Calculated properties

- gaseous V(NMe2)2, name: bis(dimethylamido)vanadium: ωB97M-V//ωB97X-D3(BJ) (remark: not checked against measurements; spin-contaminated) EA (vertical) 0.14 eV
- bare Ru(0001) versus amorphous SiO2 with 4.1 OH per nm², initial uptake of (ethylcyclopentadienyl)(pyrrolyl)ruthenium after the inhibitor acetic acid (100 Pa; a layer with a one-molecule gap in each cell wherever it stays), precursor at 10 Pa: transition-state theory on rev-vdW-DF2//r²SCAN+rVV10 (no better than guessing on published processes) (remark: this method missed its lab check on sticking probabilities; first steps on ideal surfaces, not a film's selectivity; one patch of a glass that a learned potential made; the slab has a lower form; this approach missed its lab check on selectivity; uptake on Ru(0001) is rough; uptake on SiO2 may be too low) log10 of the ratio of the uptake rate on Ru(0001) to that on SiO2 at 150 °C -9.4
- TiO2:Ga (rutile, 2 Ga_Ti + 1 V_O in 8 f.u.), most stable structure found, P1 symmetry, (110) film epitaxially constrained to RuO2, axes referred to ideal rutile with a ≤ b: r²SCAN+rVV10 (remark: not checked against measurements; for one orientation of the dopants; undoped rutile TiO2 comes out much too soft; includes local shifts around the defects) average polar displacement of Ti along a 0.097 angstrom, avg. Ti polar shift ∥ b 0.064 angstrom, average polar displacement of Ti along c 0.079 angstrom
- gas-phase reaction [LaI3]2 → 2 LaI3: a collision-limit estimate on PBE0-D3(BJ) (remark: not checked against measurements) common logarithm of an upper bound on the high-pressure-limit rate constant in s⁻¹ at 200 °C -2.4, common logarithm of an upper bound on the high-pressure-limit rate constant in s⁻¹ at 300 °C 1.5, common logarithm of an upper bound on the high-pressure-limit rate constant in s⁻¹ at 400 °C 4.3
- AlN, C(N)-V(N) complex, charge -1, spin 1/2, about Cs symmetry, nucleus: Al with 2 N at 1.90 Å and 1 C at 1.92 Å, 3.15 Å from the atom with the most spin: PBEsol on HSE06 geometries (remark: the isotropic part lacks core polarization) ²⁷Al Fermi contact coupling A_iso 169 MHz, axial part b of the aluminum-27 hyperfine interaction (A∥ = A_iso + 2b) 10.7 MHz
- bcc K, after r2SCAN structural relaxation: LAK + Boltzmann transport with a constant relaxation time (remark: the same calculation in r2SCAN missed its lab check on Hall coefficients for a constant mean free path) ordinary low-field Hall coefficient R_H at 295 K (negative for electrons) -4.78 ×10⁻¹⁰ m³/C
- hydroxylated α-cristobalite SiO2(101) with 4.9 single silanols per nm², reaction O-Ru(C5H5)* + H2O → O-Ru(OH)* + CpH (co-reactant's ligand exchange; following O-H* + RuCp2 → O-Ru(C5H5)* + CpH; the grafted Ru is bonded to one O and one OH of the surface), periodic surface cell, 1.63 nm²: ωB97M-V//r²SCAN+rVV10 (remark: not checked against measurements) adsorption energy prior to reaction, negative for binding -0.94 eV, reaction energy from separated reactants to separated products 2.38 eV, ΔE_rxn from the separated reactants to the adsorbed products, prior to desorption 0.46 eV, ΔE_des of the gaseous product 1.92 eV
- clean TiSi2(001) with the C54 structure, inhibitor layer of acetic acid (bound by AcOH → C2H3O2* + H*), simulation cell cross-section 1.57 nm²: RPBE//r²SCAN+rVV10 (remark: r2SCAN+rVV10 missed its lab check on layers' densities and losses; the slab has a lower form) saturation coverage θ_sat (filled until no sites remain or further molecules gain over 1.5 eV less than the first) 3.8 molecules per nm²
- am-InGaZnO4, O atom (bonded to 1 In, 1 Ga and 2 Zn; 2.60 Å from the defect) at interstitial H (charge -1; as H on metal; nearest metals Ga at 1.6 Å, In at 2.5 Å, In at 2.8 Å, In at 3.1 Å and Ga at 3.2 Å): HSE06 on r²SCAN geometries (remark: such values missed their lab check; a learned potential made the glass; usually not the lowest form at this charge; the sign means little, as η is near 1) ¹⁷O QCC (C_Q) -2.01 MHz
- ZrHfO4 (Pc, No. 7), La(Zr) defect, polar o-phase, (001) planes stacked Hf/Zr/Hf/Zr, q = 0, spin state S = 1/2, local symmetry ~C1: PBEsol on HSE06 geometries (remark: a lower, rearranged state exists) N↑ − N↓ summed over all Hf atoms 0.00 electrons, N↑ − N↓ summed over all La atoms 0.04 electrons, N↑ − N↓ summed over all O atoms 0.98 electrons, N↑ − N↓ summed over all Zr atoms -0.01 electrons
- the aqueous cleavage of the Si-N bond of Si(OSi(OH)3)(OH)2-NHSiH3 (a cluster model of nitride with silica on it) by acid hydrolysis with H3O⁺, 3 further explicit waters, etchant at 1 mol/L, associative path: LC-ωPBE-D3(BJ)/SMD//B3LYP-D4 (remark: this method missed its lab check; the change with temperature is unreliable; ωB97M-V's Si-N barriers are far below those from measured etch rates) log10 of the Eyring rate constant per bond (s⁻¹) at 80 °C and 1 M etchant 4.1, log10 of the Eyring rate constant per bond (s⁻¹) at 160 °C and 1 M etchant 3.4
- gas-phase reaction Y(NEt2)3 → Y(NEt2)2 + NEt2: r²SCAN-D4//PBE0-D3(BJ) (remark: not checked against measurements) enthalpy of bond dissociation at 298 K 337.3 kJ mol⁻¹